Calculations on K2S3(100) grown on Ca2Si(001) with r²SCAN+rVV10 yield a work of separation (WoS) of 1.75 J/m^2, a shortest nearest-neighbour distance across the interface of 2.21 Å and a dipole-induced potential shift at the interface of 1.08 eV. With r²SCAN+rVV10 with HSE06 band edges, we obtain for P63/mmc BaNiO3(11-20) on I4/mmm Sr4As2O(001) a band offset VBM(BaNiO3) − VBM(Sr4As2O) of -2.48 eV and a band offset CBM(BaNiO3) − CBM(Sr4As2O) of -1.03 eV. With r²SCAN+rVV10, we obtain for CoPt(100) grown on PbTi3O7(100) a shortest nearest-neighbour distance across the interface of 1.94 Å and a dipole-induced potential shift at the interface of 1.50 eV. With r²SCAN+rVV10, we obtain for Ni2Si(001) grown on Ba4Sb2O(001) (remark: this method failed a lab check: work of separation) a work of separation (WoS) of 1.26 J/m^2. With r²SCAN+rVV10 with HSE06 band edges, we obtain for Sb2Te3(0001) with a hexagonal BN(0001) overlayer a band offset VBM(BN) − VBM(Sb2Te3) of -1.91 eV and a band offset CBM(BN) − CBM(Sb2Te3) of 3.39 eV. Calculations on AlAs0.8125Sb0.1875/AlAs0.5Sb0.5 on InP(001) with HSE06 + spin-orbit coupling yield a band offset CBM(AlAs0.5Sb0.5) − CBM(AlAs0.8125Sb0.1875) of 0.270 eV, a band offset VBM(AlAs0.8125Sb0.1875) − VBM(AlAs0.5Sb0.5) of -0.195 eV, a calculated E_g(AlAs0.8125Sb0.1875) of 1.49 eV and a calculated E_g(AlAs0.5Sb0.5) of 1.57 eV. With r2SCAN meta-GGA, we obtain for Gd/ZnTe(110) an interfacial energy σ of -2.41 J/m^2. With HSE06 + spin-orbit coupling, we obtain for the In0.75Al0.25As0.875Sb0.125/AlAs0.125Sb0.875 heterojunction grown on In0.875Ga0.125As(001) a band offset CBM(AlAs0.125Sb0.875) − CBM(In0.75Al0.25As0.875Sb0.125) of 0.972 eV, a band offset VBM(In0.75Al0.25As0.875Sb0.125) − VBM(AlAs0.125Sb0.875) of -0.182 eV, a calculated E_g(In0.75Al0.25As0.875Sb0.125) of 0.624 eV and a calculated E_g(AlAs0.125Sb0.875) of 1.41 eV. Calculations on the β-Al0.5In0.5GaO3/β-Al0.5In0.25Ga1.25O3 heterojunction grown on β-In0.25Ga1.75O3(001) with a dielectric-dependent hybrid + spin-orbit coupling (remark: this method failed a lab check: barrier for holes) yield a band offset VBM(β-Al0.5In0.5GaO3) − VBM(β-Al0.5In0.25Ga1.25O3) of 0.0844 eV. With r²SCAN+rVV10 with HSE06 band edges, we obtain for PbSe(111) with a SrGeO3(10-1) overlayer a band offset VBM(SrGeO3) − VBM(PbSe) of -3.77 eV and a band offset CBM(SrGeO3) − CBM(PbSe) of 1.19 eV. Calculations on SrZr0.75Hf0.25O3/Ba0.5Ca0.5ZrO3 on Ca0.5Pb0.5HfO3(001) with a dielectric-dependent hybrid + spin-orbit coupling (remark: this method failed a lab check: barrier for electrons) yield a band offset CBM(Ba0.5Ca0.5ZrO3) − CBM(SrZr0.75Hf0.25O3) of -0.490 eV. Calculations on gamma-yttrium pyrosilicate (space group P21/c) with DD-RSH-CAM with spin-orbit coupling yield a calculated bandgap difference (lowest direct − fundamental, DD-RSH-CAM) of 0.07 eV.